TPSS predicts that orthorhombic ordered NbAs0.5P0.5 (space group Imm2) (biaxially strained by -1% in the (001) plane) (remark: doubtful) has an electronic DOS in a window of about ±0.2 eV centered on the Fermi energy of 0.183 states/eV per atom.
DFT (LDA) predicts that Li2MgPbGe2 (space group R3m) has an electronic DOS in a window of about ±0.2 eV centered on the Fermi energy of 0.219 states/eV per atom.